First-principles data

NiB (Cmcm) | r²SCAN | maximum distance from B to its first-shell neighbors: 1.783 Å
AlB2N3 (Cm), P = 7.5 GPa | r²SCAN+rVV10 | maximum distance from B to its first-shell neighbors: 1.474 Å | volume change: -3.754 %
CoB (Cmcm) | r²SCAN | maximum distance from B to its first-shell neighbors: 2.123 Å
BClBrI (P2_1/m), P = 3 GPa | HSE06+D3 | maximum distance from B to its first-shell neighbors: 2.094 Å | volume change: -26.55 %